Computed values

crystal; space group; system; functional; remark; electron affinity (EA) [eV]
dehydroxylated pyrophyllite (Al2Si4O11); P-1; sheet, 2 layers; r²SCAN+D3(BJ); -; 2.22
CsAcS2(11-20) surface; R3m, #160; film 4.4 angstroms in thickness; GGA-PBEsol; -; 1.84
Y2OS2(001) surface; P21/c, #14; film 6.7 angstroms in thickness; r²SCAN; -; 3.36
W2MoS4Te2; -; neutral Te(S) (site 4 of 4) in a sheet, 27-atom host supercell; HSEsol; doubtful; 3.26
InSbTe3; Pnma, #62; sheet, 4L; HSE06+D3(BJ); -; 4.29
α-ruthenium tetraphosphide(010) surface; -; film 4.7 angstroms in thickness; GGA-PBEsol; -; 5.00
MgCdSSe(010) surface; Pm, #6; film 10.4 angstroms in thickness; mBEEF; -; 3.74
Cd2SnBr6; C2/m, #12; sheet, layer count 1; HISS+SOC; -; 3.28
ScVO4; P2/c; (010) surface, 10.4 Å film; HISS; -; 4.87
HgZnSe2; I-42d; (110) surface, 6.3 Å film; HSE; -; 4.00
KICl2 (potassium iododichloride); C2/c, #15; (001) surface plane, film 17.3 angstroms in thickness; LDA; -; 4.25
Hg2Zn3Se5(100) surface; Imm2, #44; film 6.2 angstroms in thickness; LDA; -; 4.57
CoAlCl6; -; neutral Vac(Al) in a sheet, 32-atom host supercell; r²SCAN+rVV10; doubtful: the run may have ended in a false, metastable or unconverged electronic or spin state; 7.30
Ga2Al2NP3(11-20) surface; R3m, #160; film 9.2 angstroms in thickness; GGA-PBEsol; -; 4.27
InGaTe3(100) surface; C2, #5; film 6.4 angstroms in thickness; WC; -; 4.62
LiSnBr3; -; neutral Vac(Sn) in a sheet, 20-atom host supercell; r²SCAN+D3(BJ); doubtful; 5.12
Ba3In2Bi4; -; (010) film, about 7 Å thick (on the ordered crystal's own axes), with Al for the outermost In; r²SCAN; -; 2.88
MgBe2S3(010) surface; Cc, #9; film 10.9 angstroms in thickness; HLE17; -; 3.02
CoI3; R-3; sheet, 1 layer; rVV10; -; 4.73
Na2CdSnS4(100) surface; I-4, #82; film 9.7 angstroms in thickness; r²SCAN; -; 3.43
Sr3As2 (tristrontium diarsenide); P-3m1, #164; (0001) surface plane, film 6.7 angstroms in thickness; GGA-PBEsol; -; 1.98
ScSb5Se3Te6; Cm, #8; sheet, layer count 1; rVV10; doubtful; 4.59
MgI2 (magnesium diiodide); P3m1, #156; sheet, 4L; r²SCAN+D3(BJ); -; 2.58
TlHF2; -; (100) film, ≈9-Å-thick layer with the outermost F substituted by Cl, indices in the ordered crystal's lattice basis; HSE; -; 4.28
Al3AsSb2(100) surface; I-4m2, #119; film 6.4 angstroms in thickness; r²SCAN; -; 4.91
Hf3Zr2S5Se5; Cm, #8; sheet, layer count 1; HSE06+D3(BJ); -; 4.94
Cs2AgRhF6; Fm-3m; (110) surface, 9.3 Å film; HSE12; -; 3.34
V2MnBr6; C2/m, #12; sheet, 2L; rVV10; not the ground state; 4.47
AuInTe2; -; neutral Te(In) in a sheet, 32-atom host supercell; GGA-PBEsol; -; 4.43
SnSi3(100) surface; Pmmn, #59; H-terminated 8.1 Å slab; HSE; -; 3.22
In2PSb(010) surface; Ima2, #46; film 11.0 angstroms in thickness; HSE; -; 3.87
Li2TiN2(11-20) surface; P-3m1, #164; film 9.1 angstroms in thickness; rev-vdW-DF2; -; 2.52